crystal & space group & theory & remark & total magnetic moment per atom [μ_B/atom] \\
\hline
TbNiZn11 & C2/m, monoclinic & DFT-r2SCAN & 4f moments left out & 0.00 \\